Calculated properties

At the rev-vdW-DF2 level, the reaction CuO(dmap)* → CuO* + dmap* on Cu(111) (dmap: 1-dimethylamino-2-propoxide) shows a breaking Cu-N bond distance at the TS of 2.98 angstrom, an imaginary frequency of the transition state (magnitude, rigid slab) of 45 cm^-1, a net charge on the adsorbate at the saddle point (Bader partitioning) of -1.23 e and a ΔE_ZPE‡ for the forward reaction of -0.06 eV.